Simulation summary

Ca on Zr's site next to a vacancy of O in monoclinic ZrO2 (P21/c) (charge -1, spin 1/2, on the O site with 3 Zr at a mean 2.09 Å, about C1 symmetry, nucleus: O with 2 Zr at 1.99 to 2.03 Å and 1 Ca at 2.29 Å, 3.68 Å from the atom with the most spin) was studied in DD-PBE0 on HSE06 geometries, where its ¹⁷O A_iso equals -6.45 MHz, its axial component of the ¹⁷O hyperfine tensor, (A∥ − A_iso)/2 equals -1.54 MHz, its quadrupolar coupling constant χ of oxygen-17 equals 1.39 MHz and its Voronoi atomic spin population ρ equals 0.022 electrons.

Na on Al's site in alpha-Al2O3 (R-3c) (charge +1, spin 3/2, about C3 symmetry, nucleus: O with 4 Al at 1.84 to 2.04 Å, 2.77 Å from the atom with the most spin, mean of 3 alike) was studied in PBEsol on HSE06 geometries (remark: the ground state is unsure), where its ¹⁷O A_iso equals -0.78 MHz, its axial component of the ¹⁷O hyperfine tensor, (A∥ − A_iso)/2 equals -1.58 MHz, its quadrupolar coupling constant χ of oxygen-17 equals 1.43 MHz and its Voronoi atomic spin population ρ equals 0.032 electrons.

Within PBEsol on HSE06 geometries, the (O(i) + W(Hf)) complex in HfZrO4 (Pc, No. 7) (polar orthorhombic phase, Hf and Zr in alternate (001) planes, charge -2, spin 1, about C1 symmetry, nucleus: O with 1 W at 2.08 Å, 2 Zr at 2.13 to 2.30 Å and 1 Hf at 2.24 Å, 2.08 Å from the atom with the most spin) is found to have a ¹⁷O A_iso of 0.01 MHz, an axial component of the ¹⁷O hyperfine tensor, (A∥ − A_iso)/2 of 2.57 MHz, a quadrupolar coupling constant χ of oxygen-17 of -2.69 MHz and a Voronoi atomic spin population ρ of 0.069 electrons.

Within hybrid DFT (HSE06), the (H(i) + Sr(Hf)) complex in monoclinic HfO2 (charge 0, spin 1/2, about C1 symmetry, nucleus: O with 2 Hf at 2.03 to 2.10 Å, 1 O at 2.08 Å and 1 Sr at 2.36 Å, with the most spin) (remark: this charge is never the stable one) is found to have a ¹⁷O A_iso of -55.5 MHz, an axial component of the ¹⁷O hyperfine tensor, (A∥ − A_iso)/2 of -90.8 MHz, a quadrupolar coupling constant χ of oxygen-17 of -9.13 MHz, an asymmetry parameter η of 0.28, a Voronoi atomic spin population ρ of 0.557 electrons and a s-orbital spin population in the atom's PAW sphere of 0.011 electrons.

Within hybrid DFT (HSE06), the (Hf(Y) + Ca(Y)) complex in cubic Y2O3 (Ia-3, No. 206) (charge +1, spin 1/2, on the Y site with 6 O at a mean 2.28 Å and the Y site with 6 O at a mean 2.28 Å, about C1 symmetry, nucleus: O with 4 Y at 2.22 to 2.37 Å, 2.99 Å from the atom with the most spin) is found to have a ¹⁷O A_iso of -6.71 MHz, an axial component of the ¹⁷O hyperfine tensor, (A∥ − A_iso)/2 of -7.15 MHz, a quadrupolar coupling constant χ of oxygen-17 of 1.03 MHz, an asymmetry parameter η of 0.46, a Voronoi atomic spin population ρ of 0.040 electrons and a s-orbital spin population in the atom's PAW sphere of 0.001 electrons.

The (Si(Hf) + F(O)) complex in HfSiO4 (I41/amd, No. 141) (charge +2, spin 1/2, about C1 symmetry, nucleus: O with 2 Si at 1.71 to 1.77 Å and 1 Hf at 2.56 Å, 2.64 Å from the atom with the most spin) was studied in DD-PBE0 on HSE06 geometries, where its ¹⁷O A_iso equals -10.9 MHz, its axial component of the ¹⁷O hyperfine tensor, (A∥ − A_iso)/2 equals -4.52 MHz, its quadrupolar coupling constant χ of oxygen-17 equals -6.65 MHz and its Voronoi atomic spin population ρ equals 0.024 electrons.

The (S(O) + P(Si)) complex in alpha-quartz SiO2 (P3221, No. 154) (charge 0, spin 1/2, about C1 symmetry, nucleus: O with 1 P at 1.59 Å and 1 Si at 1.64 Å, 1.59 Å from the atom with the most spin) was studied in DD-PBE0 on HSE06 geometries (remark: this charge is never the stable one), where its ¹⁷O A_iso equals -8.79 MHz, its axial component of the ¹⁷O hyperfine tensor, (A∥ − A_iso)/2 equals -2.90 MHz, its quadrupolar coupling constant χ of oxygen-17 equals -7.56 MHz and its Voronoi atomic spin population ρ equals 0.013 electrons.